First-principles data

formula, space group, system, theory, remark, work function Φ [eV]
tetragonal Cu4Pd5W, P4/mmm, "(110) slab, 5.9 Å film", HSE06 hybrid DFT, -, 4.79
GeNi2Zn2, -, "film, in (10-10) orientation,, about 14 Å thick (on the ordered crystal's own axes), with Co for the outermost Ni", r2SCAN meta-GGA, doubtful, 4.27